Computed values

| Compound | Space group | Method | Remark | Formation energy [eV atom⁻¹] |
|---|---|---|---|---|
| HfZrN | Pmn21 | HSE06 hybrid DFT | - | -1.31 |
| TaNb2Ge6 | C222 | r2SCAN meta-GGA | - | -0.29 |
| Mg4Pt2GaGe | P-6m2 | DFT (PBEsol) | - | -0.63 |
| Hf2TaReS4Se4 | C2/m | vdW-DF | doubtful: it includes the strain energy of another functional's geometry | -1.02 |
| ScInBiO2 | I4mm | r2SCAN meta-GGA | - | -1.86 |
| CsCuC2 | P4/mmm | PET-OMat-S (machine-learned potential) | - | 0.21 |
| Be3HgS3Se | P3m1 | r2SCAN meta-GGA | - | -0.81 |
| PbS2 | Fd-3m | HSE06 hybrid DFT | - | 0.04 |
| ordered Mg0.5Zn0.5SnSe2 | P-42m | r2SCAN meta-GGA | - | -0.56 |
| ZrPdSn | P6_3/mmc | HSE06 hybrid DFT | doubtful: it includes the strain energy of another functional's geometry | -0.82 |
| Pb3Zn2HgTe6 | C2/m | DFT (PBEsol) | - | -0.21 |
| Ti3Ge5As | C2 | r²SCAN+SOC | - | -0.43 |
| InGa4As5 | R3m | rev-vdW-DF2 | doubtful: it includes the strain energy of another functional's geometry | -0.27 |
| V2PtSi2 | Immm | PET-OMat-S (machine-learned potential) | - | -0.49 |
| Ag2CdZrS4 | I-42m | DFT (PBEsol) | - | -0.69 |
| HgInF5 | Cmcm | DFT-LDA | doubtful: it includes the strain energy of another functional's geometry | -2.18 |